| compound | symmetry | functional | minimum distance from Ga to any other atom [Å] |
|---|---|---|---|
| ordered Ga$_{0.5}$Al$_{0.5}$N | C2/m, No. 12 | r2SCAN | 1.919 |